crystal; system; method; remark; O 1s XPS binding energy shift (initial-state approximation) referenced to the mean of all O sites in the defect-free film [eV]; defect-induced initial-state shift in the O 1s binding energy of the same atom [eV]
amorphous GaZnO_x (Ga/Zn = 2/1); "O atom (bonded to 3 Ga; 3.16 Å from the defect) at interstitial H (charge -1; as a hydroxyl; nearest metals Ga at 2.5 Å, Zn at 2.6 Å, Ga at 2.7 Å, Zn at 2.7 Å and Zn at 2.9 Å)"; r²SCAN; "not checked against measurements; a learned potential made the glass; metals trap two of the electrons; includes a lasting rearrangement of the glass; without the cell's charged background, about 0.2 eV higher per unit of positive charge; with the core hole its sign may differ"; 0.31; -0.49
amorphous InGaO_x (In/Ga = 2/1); "O atom (bonded to 3 In and 1 Ga; 3.59 Å from the defect) at interstitial H (charge +1; as a hydroxyl; nearest metals In at 2.5 Å, In at 2.6 Å, In at 2.8 Å, Ga at 2.9 Å and In at 3.0 Å)"; r²SCAN; "not checked against measurements; a learned potential made the glass; includes a lasting rearrangement of the glass; without the cell's charged background, about 0.2 eV higher per unit of positive charge; with the core hole its sign may differ"; 0.21; -0.13
amorphous GaZnO_x (Ga/Zn = 5/1); "O atom (neighbours Ga at 1.80 Å (which has 4 O), Ga at 1.80 Å (4 O); 2.58 Å from the defect) at an O vacancy with one H 2.9 Å away (charge -1; as H on metal; the missing O was bonded to 3 Ga; the metals nearest to the vacant site are Ga at 1.5 Å, Ga at 1.6 Å, Ga at 2.1 Å, Ga at 3.1 Å and Ga at 3.5 Å)"; r²SCAN; "not checked against measurements; a learned potential made the glass; metals trap two of the electrons; without the cell's charged background, about 0.2 eV higher per unit of positive charge; with the core hole its sign may differ"; -0.61; -0.97
amorphous Ga2O3; "O atom (bonded to 3 Ga; 2.93 Å from the defect) at an O vacancy holding two H (charge 0; as two H on metals; the missing O was bonded to 3 Ga; nearest metals Ga at 1.9 Å, Ga at 2.2 Å, Ga at 2.6 Å, Ga at 2.7 Å and Ga at 2.9 Å)"; r²SCAN; "not checked against measurements; a learned potential made the glass; with the core hole its sign may differ"; -0.10; 0.20
amorphous InGaZnO4 cooled from the melt at 3 K/ps; "O atom (bonded to 2 Ga and 2 Zn; 3.27 Å from the defect) at an O vacancy with one H 2.1 Å away (charge -1; as H on metal; the missing O was bonded to 2 In, 1 Ga and 1 Zn; the metals nearest to the vacant site are In at 1.3 Å, In at 2.1 Å, Ga at 2.3 Å, Zn at 2.7 Å and Ga at 3.4 Å)"; r²SCAN; "not checked against measurements; a learned potential made the glass; metals trap two of the electrons, and in HSE06 such forms are almost never as stable as charge +1; without the cell's charged background, about 0.2 eV higher per unit of positive charge; with the core hole its sign may differ"; 1.10; 0.49
amorphous 2:3:1 indium-gallium-zinc oxide; "O atom (of a hydroxyl; neighbours In at 2.23 Å (which has 6 O), In at 2.26 Å (5 O), In at 2.40 Å (6 O); H at 0.984 Å; 0.98 Å from the defect) at interstitial H (charge +1; as a hydroxyl; nearest metals Ga at 2.5 Å, In at 2.6 Å, In at 2.6 Å, In at 2.8 Å and Zn at 3.2 Å)"; r²SCAN; "not checked against measurements; a learned potential made the glass; includes a lasting rearrangement of the glass; without the cell's charged background, about 0.2 eV higher per unit of positive charge; with the core hole its sign may differ"; 0.86; 1.25
amorphous 1:4:1 indium-gallium-zinc oxide; "O atom (bonded to 2 Ga and 1 Zn; 2.81 Å from the defect) at interstitial H (charge +1; as a hydroxyl; nearest metals Ga at 2.3 Å, Ga at 2.4 Å, Ga at 2.7 Å, Ga at 3.0 Å and Ga at 3.0 Å)"; r²SCAN; "not checked against measurements; a learned potential made the glass; without the cell's charged background, about 0.2 eV higher per unit of positive charge; with the core hole its sign may differ"; -0.16; 0.16